Calculated properties

formula; space group; case; theory; remark; first plasmon energy Ep (best-conducting or mean polarisation) [eV]
ordered Rb0.5K0.5Au2; Cmcm; -; r2SCAN+rVV10, for the best-conducting or the mean polarisation; -; 6.45
ScAgSb2 (scandium silver antimonide); P4/nmm; wavelength: 1550, thickness: 10; PBEsol, for the best-conducting or the mean polarisation; above a zero of ε1 at 1.84 eV that is too damped to count; 15.41
Mg4Hg3P2 (magnesium mercury phosphide); I4/mmm; -; r2SCAN, for the best-conducting or the mean polarisation; -; 13.70
intermetallic K3Cd16; P4/nnc; wavelength: 800, thickness: 10; r2SCAN, for the best-conducting or the mean polarisation; above a zero of ε1 at 1.02 eV that is too damped to count; 7.91
Y2MgPt; Fm-3m; -; r2SCAN, for the best-conducting or the mean polarisation; -; 11.70
MgNiAs (magnesium nickel arsenide); Pnma; -; r2SCAN, for the best-conducting or the mean polarisation; -; 18.05
Pd3ZnIn2; P4/mmm; -; r2SCAN, for the best-conducting or the mean polarisation; above a zero of ε1 at 2.39 eV that is too damped to count; 12.05
MgPtSi (magnesium platinum silicide); Pnma; wavelength: 633, thickness: 10; PBE, for the best-conducting or the mean polarisation; -; 18.25
BiNbSe2 (bismuth niobium selenide); P-6m2; wavelength: 633, thickness: 10; r2SCAN+rVV10, for the best-conducting or the mean polarisation; -; 19.43
CuSe (copper selenide); P-6m2; -; r2SCAN+rVV10, for the best-conducting or the mean polarisation; -; 1.57
intermetallic CaPd2Ga2; I4/mmm; wavelength: 633, thickness: 10; PBEsol, for the best-conducting or the mean polarisation; -; 11.47
intermetallic SrCdTl2; P4/mmm; wavelength: 532, thickness: 10; PBEsol, for the best-conducting or the mean polarisation; -; 9.49